Calculated properties

DFT-r2SCAN gives an O atom (bonded to 1 In, 1 Ga and 1 Zn at 1.88 to 2.13 Å) in a-InGaZnO4 (cooling rate 270 K/ps) (non-defective cell, melt-quench realization 8) (remark: such values missed their lab check; a learned potential made the glass) a C_Q (e²qQ/h) of ¹⁷O of 4.46 MHz and a ηQ of 0.64.